First-principles data

glassy Sb₃₄Ga₁₉Te₄₇ by r2SCAN+rVV10 (remark: a learned potential made the glass) → dens. 5.722 g/cc, elastic modulus (E) 27.887 GPa, mean coordination number 2.987, average bond length d_avg 2.785 Å, energy of formation from the elements -0.099 eV atom⁻¹
glassy Si₀.₅₂Al₀.₄₈O₀.₉₇₄N₀.₅₂₄ by r2SCAN with HSE06's shift (remark: a learned potential made the glass) → theoretical Tauc optical gap 5.374 eV, n at 633 nm 1.746
glassy Si₅Te₄₉Se₄₆ by r2SCAN+rVV10 (remark: a learned potential made the glass; this method failed its lab check; its conductivities tend to be low) → 600 K thermal conductivity by the Allen-Feldman (AF) method 0.133 W/(m K)
glassy Al₀.₄₄Si₀.₂₆B₀.₁₈Mg₀.₁₂O₁.₃₈₉N₀.₁₂₁ by r2SCAN+rVV10 (remark: a learned potential made the glass) → harmonic phonon specific heat at 500 K 1.04 kJ/(kg K), harmonic phonon specific heat at 600 K 1.10 kJ/(kg K)
melt-quenched amorphous Ti₆₄B₃₀W₆ by r2SCAN meta-GGA (remark: a learned potential made the glass) → harmonic phonon specific heat at 500 K 0.514 kJ/(kg K), harmonic phonon specific heat at 600 K 0.526 kJ/(kg K)
glassy La₀.₆Al₀.₃₃Sc₀.₀₇O₀.₇₀₄N₀.₅₃₁ by r2SCAN meta-GGA (remark: a learned potential made the glass) → static dielectric constant 24.252
glassy 73.2SiO₂–9.3Al₂O₃–17.5SrO (mol%) by r2SCAN with HSE06's shift (remark: a learned potential made the glass) → theoretical Tauc optical gap 6.599 eV, n at 633 nm 1.542
glassy Si₀.₇₈Zr₀.₂₂O₀.₇₈₁N₀.₈₁₃ by r2SCAN+rVV10 (remark: a learned potential made the glass) → dens. 3.382 g/cc, elastic modulus (E) 145.524 GPa, average cation coordination 4.354, average bond length d_avg 1.820 Å, energy of formation from the elements -2.040 eV atom⁻¹